r²SCAN+rVV10 gives a surface Si atom (bonded to 3 Si, and to Cl of the adsorbate; 0.3 Å below the adsorbate-free surface's top heavy atom) beside reacted Si2Cl6 (split into Cl5Si2 (on Si) and Cl (on Si)) on bare Si(100), with buckled dimers (p(2×2)) (coverage 0.85 per nm²) (remark: other products may be lower) a shortest bond length Si-Si of 2.36 Å, a longest bond length Si-Si of 2.41 Å and a bond length Si-Cl (to the adsorbate) of 2.08 Å.
r²SCAN gives ZrO₂:Ga (12.5 cat%) in the monoclinic P21/c phase with compensating V_O on 3.12% of sites (coherent with the (001) plane of the polar phase at -2% biaxial strain, in its own most stable orientation, one SQS supercell (Zr₂₈Ga₄O₆₂)) (remark: not checked against measurements) a mean static permittivity (at fixed strain) of 19.3, a static permittivity normal to the film (at fixed strain, with its long axis along the film's normal and its twofold axis in the film's plane) of 17.0, a mean optical permittivity of 4.78, a lowest principal static permittivity (at fixed strain) of 16.6, a middle principal static permittivity (at fixed strain) of 20.0 and a highest principal static permittivity (at fixed strain) of 21.3.
harmonic transition-state theory on rev-vdW-DF2 predicts that the reaction MoCp(CO)2* → Mo(CO)2* + (Cp)* on Mo(110) precovered with 11.4 O per nm² (periodic surface cell of 1.75 square nanometres) (remark: this method missed its lab check on clean surfaces' barriers; the layer has a lower arrangement that the search missed; the barrier may be far too high, as the path may not begin at the reactant's lowest pose) has a log10 of the forward rate constant in s⁻¹ (200 °C) of -27.8, a log10 of the forward rate constant in s⁻¹ (300 °C) of -20.3 and a log10 of the forward rate constant in s⁻¹ (400 °C) of -14.9.
DLPNO-CCSD(T)/CBS//B3LYP-D4 plus ωB97M-V/SMD solvation gives the aqueous cleavage of the In-P bond of In(OH)2(H2O)-PH2 (a cluster model of InP) by water (1 further explicit water, in pure water, hydrolysis) (remark: this method missed its lab check; in ωB97M-V/SMD it lies below a neighboring minimum, so is no barrier from that side; includes the metal's uptake of water; the metal may hold too few waters) a Gibbs energy of the second transition state relative to the separated reactants (In-P breaks, 25 °C) of 50.3 kJ/mol.
scalar-relativistic PBE0 gives a system of two uncharged Rb atoms in free space (lowest-energy state found, with respect to the isolated atoms) (remark: not checked against measurements) an interaction energy (0.3 Å apart) of 8704.5 eV, an interaction energy (0.35 Å apart) of 5871.1 eV, an interaction energy (0.4 Å apart) of 4069.1 eV, an interaction energy (0.45 Å apart) of 2943.5 eV, an interaction energy (0.5 Å apart) of 2196.4 eV and an interaction energy (0.6 Å apart) of 1182.2 eV.
ωB97M-V without VV10//ωB97X-D3(BJ) gives gaseous YCp2 (name: bis(cyclopentadienyl)yttrium) a dipole moment of 0.13 D.
r²SCAN with HSE06 band edges predicts that the P interstitial (Pᵢ) in Al₇InN₈ (Cm) (ordered alloy) (remark: a lower state may be missing; an unsure finite-size correction; the host's gap may be too narrow) has a transition level above valence band (+3/+1) of 1.89 eV and a transition level below conduction band (+3/+1) of 2.64 eV.
RPBE predicts that Cl substituting for Mo at the coincidence interface of tetragonal MoSi2(110) with Si-terminated 3C-SiC(111) (area per solute 0.71 nm², supercell with 4:9 surface cells, rotation angle 0.1°, in-plane strains in SiC of -2% and -2.3%) (remark: the same calculation in r2SCAN missed its lab check; an idealized interface, with no sites tried inside the SiC; includes a transfer of charge that parted faces wouldn't have) has a Rice-Wang change in the work of separation per solute atom (negative if embrittling) (solute on the SiC fracture surface) of -4.05 eV.
scalar-relativistic r²SCAN predicts that a two-atom system of uncharged S and Cr in free space (lab energies for Cr on stationary S, classical scattering off the repulsive wall of the lowest electronic state found) (remark: not checked against measurements) has a nuclear stopping cross section (at 262 eV) of 379 eV Å², a nuclear stopping cross section (at 787 eV) of 684 eV Å², a nuclear stopping cross section (at 2622 eV) of 1110 eV Å² and a nuclear stopping cross section (at 7866 eV) of 1500 eV Å².
RPBE//r²SCAN+rVV10 predicts that the reaction NH3(g) → N(surface) + 3/2 H2(g) on initially bare Cu(110), after adsorbing 8.4 N per nm² (0.72 nm² cell) (remark: r2SCAN+rVV10 missed its lab check; a rebuilt layer, which a real surface needn't reach) has a mean reaction energy (from zero up to this coverage) of 1.88 eV.
ωB97M-V/SMD//B3LYP-D4 predicts that HF-mediated Ga–Sb bond scission in the GaSb model cluster GaCl₂(H₂O)-SbH₂ in water (3 additional explicit water molecules, 1 M etchant, pathway in which the metal first binds the incoming group) (remark: this method missed its lab check; the metal has fewer neighbors than in many solids, so may react far more easily than its film; the metal may hold too few waters; ωB97M-V's barriers on metals are below measured ones) has a gas-phase electronic part of the Gibbs energy barrier at 25 °C of 9.8 kJ/mol, a continuum solvation part of the Gibbs energy barrier at 25 °C of 18.7 kJ/mol, a zero-point part of the Gibbs energy barrier at 25 °C of -3.4 kJ/mol, a thermal enthalpy part of the Gibbs energy barrier at 25 °C of 0.2 kJ/mol and an entropic (-TΔS) part of the Gibbs energy barrier at 25 °C of 52.9 kJ/mol.
r²SCAN ΔSCF on r²SCAN+rVV10 geometries predicts that a Cl atom (bonded to Si and Co of the surface; one of 2 alike) of reacted Cl2 (split into 2 × Cl (on Co and Si)) on CoSi₂(111) (bare, Si-Co-Si termination) (coverage 0.91 × 10¹⁴ cm⁻²) (remark: not checked against measurements; other products may be lower) has a core-level Cl 2p3/2 binding-energy shift (relative to Cl bonded to Cl in gaseous Cl2, after adding the adsorbate-free surface's work function) of -3.90 eV, an initial-state part of the Cl 2p3/2 shift (relative to Cl bonded to Cl in gaseous Cl2, after adding the adsorbate-free surface's work function) of -0.30 eV and a final-state (screening) part of the Cl 2p3/2 shift (relative to Cl bonded to Cl in gaseous Cl2, after adding the adsorbate-free surface's work function) of -3.60 eV.
r²SCAN+rVV10 predicts that (Al, Ta) co-doped rutile TiO₂ with 1 Al and 1 Ta on Ti sites in 16 formula units (lowest arrangement found, stress-free, space group Fmmm, the ideal rutile cell's axes a ≤ b) (remark: this method missed its lab check; undoped rutile TiO2 comes out much too soft) has a soft-mode frequency along a of 77 cm-1, a soft-mode frequency along b of 77 cm-1, a soft-mode frequency along c of 76 cm-1, a soft-mode share of the ionic permittivity along a of 0.27, a soft-mode share of the ionic permittivity along b of 0.27 and a soft-mode share of the ionic permittivity along c of 0.19.
scalar-relativistic r²SCAN gives a two-atom system of uncharged Ne and Ni in free space (pair potential normalized to the Coulomb repulsion of the bare nuclei, lowest electronic state obtained) (remark: not checked against measurements) a screening function (0.15 Å apart) of 0.355, a screening function (0.2 Å apart) of 0.269, a screening function (0.25 Å apart) of 0.211, a screening function (0.3 Å apart) of 0.171, a screening function (0.35 Å apart) of 0.135 and a screening function (0.4 Å apart) of 0.105.
PBE0-D3(BJ)/SMD//B3LYP-D4 with 12 explicit outer waters predicts that the aqueous half-reaction [Ir(NH3)4(H2O)2]⁴⁺ + e⁻ ⇌ [Ir(NH3)4(H2O)2]³⁺ (remark: the method's mean absolute error on like measurements is 0.19 V) has a standard reduction potential vs SHE of 3.21 V.
r²SCAN predicts that a Ga atom (neighbours O at 1.79, 1.88 and 2.00 Å; H at 1.53 Å; nearest metal Ga at 3.01 Å; 1.53 Å from the defect) at an O vacancy holding one H (charge +1; as H on metal; the missing O was bonded to 3 Ga; nearest metals Ga at 2.0 Å, Ga at 2.2 Å, Ga at 2.7 Å, Ga at 3.0 Å and Ga at 3.3 Å) in amorphous In-Ga-O with In:Ga = 1:5 (remark: not checked against measurements; a learned potential made the glass; includes a lasting rearrangement of the glass; without the cell's charged background, about 0.2 eV higher per unit of positive charge; with the core hole its sign may differ) has an initial-state Ga 1s binding-energy shift (relative to its element's mean in the defect-free film) of -0.21 eV and an initial-state Ga 1s binding-energy shift (relative to the same atom without the defect) of -0.15 eV.
LAK + Boltzmann transport with a constant mean free path predicts that LaNi5P3 (Cmcm) (r2SCAN structure, axes a < c < b) (remark: the same calculation in r2SCAN missed its lab check) has an apparent carrier density from the size of the mean Hall coefficient at 295 K of 3.07 ×10²² cm⁻³ and a Hall mobility at 295 K per nm of mean free path of 1.12 cm²/(V s).
r²SCAN+rVV10 predicts that the reaction BCl3 → BCl2* + Cl* (dissociative adsorption) on clean α-quartz SiO₂(0001) with its dangling bonds closed by Si-O-Si linkages (computational cell spanning 1.44 nm^2) (remark: may be largely strain; one edge is a state of the slab's back) has a calculated gap of the thin slab with its surface states (with the products adsorbed) of 5.54 eV.
optB88-vdW//rev-vdW-DF2 gives the decomposition of surface-bound CH₃O to surface-bound CH₃ and oxygen adatom on Co(0001) (remark: the same calculation in rev-vdW-DF2 missed its lab check) an activation barrier from the adsorbed reactant of 1.37 eV.
HSE predicts that an O atom (bonded to 1 H at 0.99 Å, 1 Ga at 1.90 Å and 1 Zn at 1.99 Å; bonded to the added H; 2.2 Å into the amorphous InGaZnO4 from the interface) at a Ga vacancy with added 2 H (charge +1; 2.0 Å into the amorphous InGaZnO4 from the interface) in a stack of Al₂O₃ on InGaZnO₄ (both amorphous) (remark: one small model of the interface; includes a wider rearrangement of the stack; a lower structure may be missing) has an intrinsic-atomic-orbital (IAO) charge of O (ground state) of -0.86 e.
r²SCAN-D4//PBE0-D3(BJ) predicts that the gas-phase reaction W(NtBu)2(OiPr)2 → W(NtBu)2(OiPr) + OiPr (remark: not checked against measurements) has a bond dissociation enthalpy at 298 K of 420.5 kJ/mol.
RPBE predicts that Hf on Si's site paired with one Si vacancy in HfSi (Pnma) (remark: not checked against measurements) has a binding energy (positive if they attract) (Si vacancy and Hf on Si's site) of 1.23 eV.
PBEsol ΔSCF on r²SCAN+rVV10 geometries gives an N atom (bonded to 2 C and Ti; N-C 1.45 Å, N-Ti 1.99 Å) of intact adsorbed Ti(NMe2)4 on bare RuAl(110) (coverage 1.00 per nm²) (remark: not checked against measurements; the hole is probably overscreened in this small cell; a charge-transfer final state, so the main line may lie higher) a core-level N 1s binding-energy shift (relative to N bonded to 2 C and Ti in gaseous Ti(NMe2)4, after adding the adsorbate-free surface's work function) of -0.35 eV.
r²SCAN+rVV10 gives Mo(CO)6 adsorbed on a full inhibitor layer of ethanol (bound by EtOH + OH* → C2H5O* + H2O; 5.4 per nm²), less one molecule per cell, on OH-terminated amorphous Al₂O₃ (7.2 OH nm⁻²) (1.11 nm² periodic slab model) (remark: one patch of a glass that a learned potential made; the slab has a lower form) a shortest distance from the molecule's O to the surface's Al of 2.33 Å, a height of the precursor's Mo above the undisturbed layer's top heavy atom of 1.4 Å and a net Bader charge of the adsorbed molecule of -0.04 e.
scalar-relativistic CCSD(T) predicts that an isolated pair of neutral Br and Zr atoms (lowest electronic state found, relative to the separate atoms) (remark: not checked against measurements) has an interaction energy (1.5 Å apart) of 22.46 eV, an interaction energy (1.6 Å apart) of 13.51 eV and an interaction energy (1.8 Å apart) of 3.162 eV.
HISS gives missing O atom with Cl added, near the boundary of amorphous SiO₂ on amorphous InGaZnO₄ (model 2) (d_int = 1.7 Å (in a-SiO₂, from interface #1)) (remark: one site in one model; a nearby site is lower; a lower state of another sort isn't counted; not checked against measurements) a binding energy (positive if bound) relative to a free Cl atom (Fermi level at the CBM of amorphous InGaZnO4) of 3.83 eV.
HSE06+rVV10 on r²SCAN+rVV10 geometries gives one V atom on free-standing graphene with a six-atom hole (one ring) whose 6 rim atoms are replaced by O (remark: the same calculation in r2SCAN+rVV10 missed its lab check) a binding energy (at its deepest site, against the free atom, positive if bound) of 2.33 eV and an energy relative to an adatom on the pristine sheet (at its deepest site) of -1.57 eV.
r²SCAN+rVV10//rev-vdW-DF2 gives Ta(CH₃)₂_ads → Ta(CH₂)(CH₃)_ads + H_ads on silicon-terminated TaSi₂(101̄2) (remark: this method puts whole depositions too far uphill) a reaction energy (each species adsorbed separately) of -0.56 eV.
ωB97M-V//r²SCAN+rVV10 gives the reaction Hf(NEtMe)4 → HfC12H32N4(H)* (in which the surface's O-H bond parts, with what it took from the surface in brackets; Hf(NEtMe)4 = tetrakis(ethylmethylamido)hafnium) at a full inhibitor layer of (dimethylamino)trimethylsilane (bound by SiMe3(NMe2) + H* → SiC3H9* + C2H7N; 2.5 per nm²), less one molecule per cell, on OH-terminated amorphous HfO₂ (6.7 OH nm⁻²) (1.19 nm² periodic slab model) (remark: not checked against measurements; one patch of a glass that a learned potential made) a transition-state energy (relative to the separated reactants) of -0.48 eV and a shift of the transition-state energy by the inhibitor (inhibited less uninhibited surface, each at its best site) of 1.17 eV.
RPBE ΔSCF on r²SCAN+rVV10 geometries gives a surface Ru atom (bonded to 9 Ru, and to Cl of the adsorbate; level with the adsorbate-free surface's top heavy atom; one of 6 alike) beside reacted Cl2 (split into 2 × Cl (on Ru)) on bare Ru(0001) slab (coverage 0.99 × 10¹⁴ cm⁻²) (remark: other products may be lower) a core-level Ru 3d5/2 binding energy (from the Fermi level, calibrated to one measured line) of 279.71 eV and a core-level Ru 3d5/2 binding-energy shift (relative to the substrate's own line) of -0.29 eV.
optB88-vdW//r²SCAN+rVV10 predicts that the reaction HfCl4 → HfCl3* + Cl* at a full inhibitor layer of C6H6 (bound by C6H6 → C6H5* + ½ H2; 2.7 per nm²), less one molecule per cell, on W(110) (clean surface) (1.48 nm² periodic slab model) (remark: not checked against measurements) has a reaction energy (from the separated reactants to the adsorbed products) of -2.51 eV.
r²SCAN+rVV10 predicts that the reaction O-H* + Ru(tmm)(CO)3 → O-Ru(CO)3(tmm·H)* (Ru(tmm)(CO)3 = tricarbonyl(trimethylenemethane)ruthenium) at a full inhibitor layer of (dimethylamino)trimethylsilane (bound by SiMe3(NMe2) + H* → SiC3H9* + C2H7N; 3.0 per nm²), less one molecule per cell, on hydroxylated monoclinic ZrO₂(1̄11) with 4.5 bridging OH nm⁻² (1.33 nm² periodic slab model) (remark: not checked against measurements) has a transition-state energy (relative to the separated reactants) of 0.44 eV, an activation barrier (from the adsorbed state) of 1.26 eV, a shift of the transition-state energy by the inhibitor (inhibited less uninhibited surface, each at its best site) of 0.22 eV and a reaction energy (from the separated reactants to the adsorbed products) of -0.01 eV.